First-principles data

We ran PET-OMAD-S (machine-learned potential) on tetragonal PbGeAs$_2$ [No. 122] and found that its formation energy per atom is 0.12 eV/atom.